compound & symmetry & case & functional & remark & result \\
\hline
Ba$_6$Mg$_6$In$_4$GaGe & P-62m & - & DFT (PBEsol) & - & average DOS within approximately ±0.4 eV of the Fermi level 0.736 states/eV per atom; max. Γ phonon freq. (computed cell) 209.8 1/cm; enthalpy of mixing ΔH$_{mix}$ from the P-62m end members Ba$_3$Mg$_3$In$_2$Ga and Ba$_3$Mg$_3$In$_2$Ge -1.046 meV atom⁻¹ \\
V$_5$Se$_4$ & I4/m & - & DFT (r2SCAN) & - & average DOS within approximately ±0.4 eV of the Fermi level 0.650 states/eV per atom \\
Ag$_9$Ga$_2$Sn & P4/mmm & V$_{Ga}^{×}$, 24-atom supercell & DFT (r2SCAN) & doubtful & average DOS within approximately ±0.4 eV of the Fermi level 0.314 states/eV per atom \\
Fe$_8$Zn & I4/mmm & B$_{i}^{×}$, 27-atom supercell & BEEF-vdW & - & average DOS within approximately ±0.4 eV of the Fermi level 0.849 states/eV per atom; spin polarization near the Fermi level -4.34 %; max. atomic spin moment m$_s$ 2.359 Bohr magnetons \\
Mn$_2$Pt$_9$Sn & P4/mmm & - & DFT (LDA) & - & average DOS within approximately ±0.4 eV of the Fermi level 0.757 states/eV per atom; spin polarization near the Fermi level 30.66 %; max. atomic spin moment m$_s$ 3.578 Bohr magnetons \\
Sr$_2$MgAu$_4$Si$_3$ & P-4m2 & V$_{Mg}^{×}$, 40-atom supercell & DFT (r2SCAN) & - & average DOS within approximately ±0.4 eV of the Fermi level 0.349 states/eV per atom \\
Fr$_8$Pd$_4$SbAs$_3$ & Imm2 & - & DFT (r2SCAN) & - & average DOS within approximately ±0.4 eV of the Fermi level 0.566 states/eV per atom; enthalpy of mixing ΔH$_{mix}$ from the Amm2 end members Fr$_2$PdAs and Fr$_2$PdSb -7.068 meV atom⁻¹ \\
Sc$_4$AuSe$_3$ & P2/c & - & DFT (PBEsol) & - & average DOS within approximately ±0.4 eV of the Fermi level 0.560 states/eV per atom \\